Simulation summary

- gas-phase reaction GaCl2(OtBu) → GaCl2 + OtBu: PBE0-D3(BJ) interatomic distance from gallium to the oxygen atom of the leaving ligand in the reactant 1.748 Å, total Mayer-Wiberg bond order to the leaving ligand 0.90, compliance-based force constant of the bond that breaks 405 N/m, total Bader charge of the departing ligand in the reactant complex -0.58 e, vertical electronic dissociation energy (unrelaxed fragments) 363 kJ mol⁻¹